DFT results

rev-vdW-DF2//r2SCAN+rVV10 run on (111) face of silicon capped with hydrogen atoms, reaction PH3(g) + H* → PH2* + H2(g) (exchange with a surface group; the two bonds swap partners) at a surface Si atom, lateral cell area of 1.15 nm² (remark: not checked against measurements) finished: energy of adsorption before reaction, with negative values for bound states = -0.13 eV, reaction energy after desorption of the gaseous product, relative to the separated reactants = -0.34 eV, ΔE_rxn from the separated reactants to the adsorbed products, prior to desorption = -0.38 eV, desorption energy of the gas-phase product = 0.04 eV
HSE06-D3(BJ)//r2SCAN+rVV10 run on H-covered 4H-SiC(0001) with one adatom bound to each topmost Si, etch step (*C)3SiH + H(g) → (*C)2SiH2 + *C• (H• breaking the Si-C back bond, from the Si side), 0.98 nm² slab model (remark: not checked against measurements; on the hexagonally stacked one of this polytype's two terraces) finished: energy change on adsorption of the intact reactant (negative if bound) = -0.01 eV, energy of the product state with respect to the non-interacting reactants = 0.53 eV
ωB97M-V//r2SCAN+rVV10 with a CCSD(T) cluster correction run on hydroxylated (0001) surface of α-quartz SiO₂ with 9.7 geminal silanol groups nm⁻², etch step (*O)2SiF(OH) + HCl(g) → (*O)SiClF(OH) + *OH (HCl breaking the Si-O back bond), A = 1.44 nm² per surface cell (remark: not checked against measurements) finished: energy of adsorption before the reaction step (negative if bound) = -0.21 eV, reaction energy ΔE_r from the isolated reactants to the product = 0.86 eV
r2SCAN+rVV10 run on GaN (000-1) surface, 2×2, Ga adatoms, otherwise adsorbate-free, reaction GeH4(g) → GeH3* + H* (dissociative adsorption; GeH3 goes to the Ga adatom and H to the N rest atom) at an adatom and the nearest rest atom (bare Ga and bare N), lateral cell area of 1.05 nm² (remark: not checked against measurements) finished: energy of adsorption before reaction, with negative values for bound states = -0.53 eV, overall reaction energy, from the separated reactants to the product = -3.23 eV